DFT results

Task: estimate the MACE-MPA-0 (machine-learned potential) result for Cd$_2$HgS$_2$Se (P3m1).
Answer: G$_{VRH}$ 12.85 GPa, E$_{VRH}$ 35.25 GPa, single-crystal elastic constant C11 68.08 GPa, single-crystal elastic constant C12 36.22 GPa, single-crystal elastic constant C13 32.32 GPa and single-crystal elastic constant C33 73.30 GPa